* BaCuTeF (P4/nmm), (102) surface, ending in CuF over BaTe, from the bulk band edges: r²SCAN electron affinity 2.43 eV